Simulation summary

* Ga₇P₃Sb₄ [R3m], under uniaxial strain of +2% in the [0001] direction: PET-OMat-S (machine-learned potential) strain energy per atom 3.101 meV per atom, longitudinal stress in uniaxial tension (+) or compression (−) 1.927 GPa